First-principles data

(100) Ba3B6O11F2 surface (space group P21, #4), O-terminated, with 2 Ba beneath, from the bulk band edges
functional: hybrid DFT (HSE06)
E_vac − E_VBM: 5.91 eV

CaIn (space group Pm-3m), (100) surface, ending in Ca over In and, on the other side, ending in In over Ca
functional: DFT (r2SCAN)
mean surface excess energy per unit area: 0.91 J/m2
half the trace of the mean surface stress tensor (tensile positive): 0.5 N/m

(10-12) ScCrC2 surface (space group P63/mmc, #194), C-terminated, with Cr beneath
functional: DFT (r2SCAN)
magnetization integrated within the sphere around each topmost Cr atom: 2.31 Bohr magnetons

IrP2 (space group P21/c), interstitial H, in the growth that favours it most
functional: r2SCAN with HSE06 band edges
remark: further charges may be stable
defect formation energy at mid-gap: 1.80 eV